Calculated properties

Al₂CuPt (I4̄m2) by DFT-r2SCAN => phonon-limited in-plane resistivity ρ_ab at 300 K 7.054 uOhm cm, phonon-induced electrical resistivity in the c direction at 300 K 14.06 uOhm cm, λ_ep 0.251, electronic mean free path ℓ at 300 K 18.82 nm
CuNi₂Hf (I4/mmm) by DFT-r2SCAN => phonon-limited in-plane resistivity ρ_ab at 300 K 13.19 uOhm cm, phonon-induced electrical resistivity in the c direction at 300 K 9.867 uOhm cm, λ_ep 0.202, electronic mean free path ℓ at 300 K 11.63 nm
Al₂Zn₂Ca (I4/mmm) by DFT-r2SCAN => phonon-limited in-plane resistivity ρ_ab at 300 K 7.876 uOhm cm, phonon-induced electrical resistivity in the c direction at 300 K 10.44 uOhm cm, λ_ep 0.321, electronic mean free path ℓ at 300 K 14.50 nm
Sn₃RhIr₂Mg₃ (P6̄2m) by DFT-r2SCAN => phonon-limited in-plane resistivity ρ_ab at 300 K 19.28 uOhm cm, phonon-induced electrical resistivity in the c direction at 300 K 38.99 uOhm cm, λ_ep 0.684, electronic mean free path ℓ at 300 K 8.980 nm
cobalt monoboride (CoB) (I4₁/amd) by DFT-r2SCAN => phonon-limited in-plane resistivity ρ_ab at 300 K 41.04 uOhm cm, phonon-induced electrical resistivity in the c direction at 300 K 68.12 uOhm cm, λ_ep 0.336, electronic mean free path ℓ at 300 K 2.962 nm; vs measured: CoB (Pnma): resistivity 76 μΩ cm (298 K)
RhMgSi (P6̄2m) by DFT-PBEsol (remark: doubtful) => phonon-limited in-plane resistivity ρ_ab at 300 K 74.90 uOhm cm, phonon-induced electrical resistivity in the c direction at 300 K 44.86 uOhm cm, λ_ep 1.081, electronic mean free path ℓ at 300 K 3.322 nm
Sc3In4Si2 (P-62m) by DFT-r2SCAN => phonon-limited in-plane resistivity ρ_ab at 300 K 72.45 uOhm cm, phonon-induced electrical resistivity in the c direction at 300 K 125.3 uOhm cm, λ_ep 0.547, electronic mean free path ℓ at 300 K 3.042 nm
NiPdBaSi (R3m), same cell size and shape as BaPdNiGa by DFT-r2SCAN => phonon-limited in-plane resistivity ρ_ab at 300 K 13.93 uOhm cm, phonon-induced electrical resistivity in the c direction at 300 K 291.8 uOhm cm, λ_ep 0.451, electronic mean free path ℓ at 300 K 6.026 nm
CuAuLu₂Ge₂ (P3m1), same cell size and shape as Y₂AuCuGe₂ by DFT-PBEsol (remark: doubtful) => phonon-limited in-plane resistivity ρ_ab at 300 K 45.00 uOhm cm, phonon-induced electrical resistivity in the c direction at 300 K 132.2 uOhm cm, λ_ep 0.178, electronic mean free path ℓ at 300 K 14.53 nm
Zn₃Pt₂La (P6/mmm), same cell size and shape as SrPt₂Zn₃ by DFT-PBEsol => phonon-limited in-plane resistivity ρ_ab at 300 K 29.19 uOhm cm, phonon-induced electrical resistivity in the c direction at 300 K 7.360 uOhm cm, λ_ep 0.418, electronic mean free path ℓ at 300 K 8.889 nm
TaTiSi (P-62m), on the lattice of ZrTiSi by DFT-r2SCAN (remark: doubtful) => phonon-limited in-plane resistivity ρ_ab at 300 K 152.4 uOhm cm, phonon-induced electrical resistivity in the c direction at 300 K 215.8 uOhm cm, λ_ep 0.509, electronic mean free path ℓ at 300 K 1.878 nm
SnIn₂CuSr (I4mm) by DFT-r2SCAN => phonon-limited in-plane resistivity ρ_ab at 300 K 10.47 uOhm cm, phonon-induced electrical resistivity in the c direction at 300 K 37.91 uOhm cm, λ_ep 0.260, electronic mean free path ℓ at 300 K 17.43 nm